DFT results

According to r2SCAN, Ru2RhCo4Ni (space group P4/mmm) (remark: doubtful) has a bulk modulus of 204 GPa.

According to optB88-vdW, LaPtAlO6 (space group P312, No. 149) has an atomic volume of 13.3 Å3/atom.